Calculated properties

GGA-PBEsol run on LaRh3Ga2 [P6/mmm, #191] finished: ΔE_f = -0.80 eV/atom
LDA run on NbRhCo4 [F-43m] finished: calculated E_gap = 0.00 eV
r2SCAN+D3(BJ)-ATM run on Cs4Cu3Ag [Pmm2], +2% biaxial strain in the (001) plane, other dimensions held finished: ΔE vs. the undeformed cell = 2.964 meV atom⁻¹, mean in-plane normal stress in the tension-positive convention = 0.595 GPa
PET-OMAD-S+D3(BJ) (machine-learned potential) run on SnPbSi2O8 [P2/m, #10] finished: VRH shear modulus G = 115.3 GPa, Young's modulus (Voigt–Reuss–Hill average) = 295.7 GPa, VRH Poisson's ratio = 0.282, longitudinal acoustic velocity (polycrystalline average) = 7.422 km s⁻¹, aggregate shear-wave velocity V_S = 4.090 km s⁻¹, Debye temperature from elastic constants = 624.9 K